Simulation summary

r²SCAN predicts that Sn2GeSi5 (Cmm2) has a formation energy of 0.11 eV per atom.
r²SCAN predicts that tetragonal BaMgAg2In (#119) has a formation energy of -0.30 eV per atom.